Q: What does GGA-PBEsol give for Pt at the Ir position in InIrFeTi (F-43m) (substituted fraction x = 1/8)?
A: The lattice constant a is 6.155 Å, the mean distance from the doped site to its 8 nearest neighbours is 2.687 Å and the change in volume per atom is 0.508 %.

Q: What does HSE06 hybrid DFT give for Hg substituting for Ag in Ag2MnF5 (C2/c) (1 in 8)?
A: The lattice constant a is 11.20 Å, the lattice constant b is 5.809 Å, the lattice constant c is 8.050 Å, the mean distance from the doped site to its 8 nearest neighbours is 2.979 Å and the change in volume per atom is 3.428 %.

Q: What does HSE06 hybrid DFT give for TaLaN₂O (Pbcm)?
A: The computed widest gap near the Fermi level is 2.272 eV and the computed gap between filled and empty levels is 2.272 eV.
Measurements on TaLaN2O (phase not stated) find an optical gap of 2.0 eV (powder, diffuse reflectance onset).

Q: What does vdW-DF-C09 give for Zn₂IrSr (R3m) (remark: doubtful)?
A: The density of states within about 0.4 eV of the Fermi level is 0.445 states/eV per atom.

Task: estimate the r2SCAN meta-GGA result for a neutral Ta vacancy (17-fold site) in Ta5Si3N (P63/mcm) (36-atom cell).
Answer: density of states within about 0.4 eV of the Fermi level 0.392 states/eV per atom

Q: What does r2SCAN+SOC give for Ta₂Se₃ (P2₁/m)?
A: The density of states within about 0.2 eV of the Fermi level is 0.384 states/eV per atom.

Q: What does MACE-MPA-0 (machine-learned potential) give for the (11-20) surface of Ni3Au2CuSn6 (P-31m) (7.0 Å film)?
A: The surface energy is 0.72 J/m2.

Task: estimate the HISS result for a (001)-oriented surface of Pt₂Mo₃N (P4₁32) (film thickness 3.4 Å).
Answer: computed band gap 0.00 eV

Q: What does HSE06 hybrid DFT give for Co substituting for Pt in Rh7Pt (Fm-3m) (1 in 4) (remark: doubtful: the run may have ended in a false, metastable or unconverged electronic or spin state)?
A: The spin polarisation near the Fermi level is 2.42 % and the net spin moment of the cell is 1.461 μB.

Q: What does GGA-PBEsol give for a neutral Fe antisite on the Sc site (site 2 of 5) in Al₃FeSc₁₂ (P4/mmm) (32-atom supercell)?
A: The density of states within about 0.4 eV of the Fermi level is 1.298 states/eV per atom, the spin polarisation near the Fermi level is -7.58 % and the largest spin moment on one atom is 2.410 μB.

Task: estimate the r2SCAN meta-GGA result for W at the Ge position in Hf₃Ge₂ (P4/mbm) (substituted fraction x = 1/12).
Answer: density of states within about 0.4 eV of the Fermi level 0.581 states/eV per atom

Q: What does GW (G0W0@PBE) give for a neutral Ga-on-In antisite (site 3 of 3) in Sc3In3Ga2N8 (Cm) (48-atom cell)?
A: The computed widest gap near the Fermi level is 1.857 eV and the computed gap between filled and empty levels is 1.857 eV.

Task: estimate the r2SCAN meta-GGA result for a neutral Bi-on-La antisite in LaBiO2Te (I4mm) (25-atom cell, from the pure elements).
Answer: defect formation energy 5.78 eV

Task: estimate the PBEsol+DMFT result for NbTaFeBa₃O₉ (P3m1).
Answer: largest lasting moment of a d shell in the paramagnet 3.817 μB and largest instantaneous moment of a d shell 3.847 μB

Q: What does GGA-PBEsol give for the (100) surface of Ag7Al (I4/mmm) (10.1 Å film)?
A: The surface energy is 1.19 J/m2.

Q: What does HSE06 hybrid DFT give for HfLiScSe₄ (Imma)?
A: The volume is 24.1 Å³/atom.

Task: estimate the PET-OMat-S (machine-learned potential) result for the (10-10) surface of TaAs (P63/mmc) (17.3 Å film).
Answer: surface energy 1.29 J/m2

Q: What does HSE06 hybrid DFT give for a (001)-oriented surface of Pt₈W (I4/mmm) (film thickness 5.8 Å)?
A: The work function is 5.34 eV.

Q: What does OFR2 give for a neutral Ca antisite on the In site in InCu₄Ca (F-43m) (24-atom supercell)?
A: The density of states within about 0.4 eV of the Fermi level is 0.378 states/eV per atom.

Q: What does vdW-DF3-opt2 give for a (11-20)-oriented surface of Cu₂Hf (P6/mmm) (film thickness 6.3 Å) (remark: doubtful: it includes the strain energy of another functional's geometry)?
A: The surface energy is 2.22 J/m2.

Q: What does MS0 give for Sc at the Cu position (site 1 of 2) in kesterite ZnCu₂GeS₄ (substituted fraction x = 1/8) (remark: doubtful: the moment doesn't fit the electron count, so bands are partly filled on this k-mesh)?
A: The net spin moment of the cell is 0.518 μB and the largest spin moment on one atom is 0.243 μB.

Task: estimate the SOGGA11 result for a neutral Ga antisite on the Al site (site 2 of 2) in ordered Ga₀.₅Al₀.₅Sb (C222) (24 atoms per supercell, pure elements as reference).
Answer: defect formation energy 0.40 eV

Q: What does GGA-PBEsol give for MgTi2FeIr2Ga2 (P-4m2)?
A: The density of states within about 0.4 eV of the Fermi level is 0.461 states/eV per atom, the spin polarisation near the Fermi level is 28.13 % and the largest spin moment on one atom is 0.534 μB.

Q: What does GAM give for a (100)-oriented surface of SnNiSc (Pnma) (film thickness 6.6 Å)?
A: The density of states within about 0.2 eV of the Fermi level is 0.703 states/eV per atom.